DFT results

HISS run on regular Si-Si bond with added OH near the interface of SiO2 on Si0.75Ge0.25(001) strained to Si, 1.6 angstroms inside the Si₀.₇₅Ge₀.₂₅ from interface 1 (remark: one site in one model; shallow levels aren't counted; a lower structure may be missing; its depth differs with its charge) finished: preferred charge state in the p-type limit (Fermi level at the Si₀.₇₅Ge₀.₂₅ VBM) = 1 e, stable charge q at the Si₀.₇₅Ge₀.₂₅ conduction-band edge Fermi level position = -1 e
DFT (r2SCAN) run on Te on Si's site near the interface of pseudomorphic Si0.75Ge0.25 on Si(001), 2.1 Å into the Si₀.₇₅Ge₀.₂₅ from interface 1, site bonded to 4 Si (remark: one site in one model; shallow levels aren't counted; includes a wider rearrangement of the stack) finished: preferred charge state in the p-type limit (Fermi level at the Si₀.₇₅Ge₀.₂₅ VBM) = 2 e, stable charge q at the Si₀.₇₅Ge₀.₂₅ conduction-band edge Fermi level position = 0.00 e